First-principles data

The Ta_i defect in corundum (Al2O3) (charge -1, spin 1, about C1 symmetry, nucleus: Al with 3 O at 1.78 to 1.90 Å, 2.61 Å from the atom with the most spin) was studied in HSE (remark: this charge is never the stable one; the ground state is unsure; the isotropic part lacks core polarization), where its smallest-magnitude principal value of the ²⁷Al hyperfine tensor equals 37.3 MHz, its intermediate-magnitude principal value of the ²⁷Al hyperfine tensor equals 41.3 MHz and its principal ²⁷Al hyperfine coupling of largest magnitude equals 58.8 MHz. Within HSE, Hf on Al's site next to Hf on Al's site in wurtzite AlN (P63mc) (charge 0, spin 1, about Cs symmetry, nucleus: Al with 4 N at 1.85 to 1.90 Å, 3.03 Å from the atom with the most spin) (remark: the ground state is unsure; the isotropic part lacks core polarization) is found to have a smallest-magnitude principal value of the ²⁷Al hyperfine tensor of 6.31 MHz, an intermediate-magnitude principal value of the ²⁷Al hyperfine tensor of 7.52 MHz and a principal ²⁷Al hyperfine coupling of largest magnitude of 8.20 MHz.